First-principles data

We ran r²SCAN on TlTiSbO6 [P312] and found that its EFG V_zz (Sb) is 3.59 ×10²¹ V/m², its quadrupole asymmetry parameter for antimony is 0.00, its Sb quadrupolar coupling constant C_Q (absolute value) is 47.1 MHz, its highest ν_NQR(Sb) is 14.1 MHz, its EFG V_zz (O) is -7.77 ×10²¹ V/m² and its quadrupole asymmetry parameter for oxygen is 0.94. We ran r²SCAN on Ca2Zn4Al3 [Cmce] and found that its CIELAB lightness L* is 87, its a* coordinate in CIELAB color space is 0.00, its CIE 1976 b* coordinate is 3 and its CIELAB chroma C* is 3.